compound & space group & case & functional & result \\
\hline
TaPd$_{9}$Sb$_{2}$ & #123 & - & MS-B86bl & N(E) within ~0.4 eV of E$_{F}$ 0.517 states/eV per atom \\
Sr3MgAl8 & R3m & neutral Sr-on-Mg antisite, 48-atom cell & TM & N(E) within ~0.4 eV of E$_{F}$ 0.539 states/eV per atom \\
cobalt monoselenide & #164 & substitutional P on the Se site (PSe), 1 of 18 replaced & DFT-LDA & N(E) within ~0.4 eV of E$_{F}$ 0.934 states/eV per atom \\
Pt$_{5}$TlP & #123 & neutral Tl-on-Pt antisite defect (TlPt) (11-fold site), supercell of 28 atoms & optPBE-vdW & N(E) within ~0.4 eV of E$_{F}$ 0.344 states/eV per atom \\
TaWMoSe6 & Cm & neutral Mo-on-Se antisite (site 3 of 6), 27-atom cell & r2SCAN+rVV10 & N(E) within ~0.4 eV of E$_{F}$ 0.290 states/eV per atom \\
TaNiSi & #189 & neutral vacant Ni site (VNi), supercell of 27 atoms & HSE & N(E) within ~0.4 eV of E$_{F}$ 0.383 states/eV per atom \\
Ir6Zn3Al2Ga & Cmmm & - & r2SCAN+SOC & N(E) within ~0.4 eV of E$_{F}$ 0.291 states/eV per atom; ΔE$_{mix}$ vs. P4/mmm Ir$_{2}$ZnAl and P4/mmm Ir$_{2}$ZnGa 0.726 meV per atom \\
HfCr$_{2}$Al$_{5}$ & #12 & substitutional Y on the Hf site (YHf), 1 of 4 replaced & HSE & N(E) within ~0.4 eV of E$_{F}$ 0.262 states/eV per atom; spin polarization near E$_{F}$ -3.90 %; total magnetic moment per cell 28.74 μ_B; maximum spin magnetic moment on a single atom 3.655 μ_B \\
Hf$_{3}$Nb$_{6}$Al$_{5}$Hg & #65 & close dopant pair & GGA-PBEsol & N(E) within ~0.4 eV of E$_{F}$ 0.755 states/eV per atom; E$_{int}$ of the pair (< 0 for attraction) 0.016 eV \\
Sr3AlO & Pm-3m & neutral Al vacancy, 40-atom cell & r²SCAN & N(E) within ~0.4 eV of E$_{F}$ 0.539 states/eV per atom \\
RhPt$_{4}$ & #166 & substitutional Ir on the Pt site (IrPt) (next to 12 Pt), 1 of 28 replaced & HSE & N(E) within ~0.4 eV of E$_{F}$ 1.160 states/eV per atom \\
Y5Ru2Au & Fmmm & - & GGA-PBEsol & N(E) within ~0.4 eV of E$_{F}$ 0.797 states/eV per atom \\
La2Ni2GeSi & P4mm & In substituting for Si, 1 in 4 & r2SCAN-L & N(E) within ~0.4 eV of E$_{F}$ 0.827 states/eV per atom \\
Sr4SbP2 & I-42d & neutral P vacancy, 28-atom cell & r²SCAN & N(E) within ~0.4 eV of E$_{F}$ 0.463 states/eV per atom \\
Sc$_{6}$IrSe$_{2}$ & #189 & - & BEEF-vdW & N(E) within ~0.4 eV of E$_{F}$ 1.066 states/eV per atom \\
YSc$_{2}$ZrSb$_{2}$ & #107 & neutral vacant Zr site (VZr), supercell of 30 atoms & GGA-PBEsol & N(E) within ~0.4 eV of E$_{F}$ 1.091 states/eV per atom \\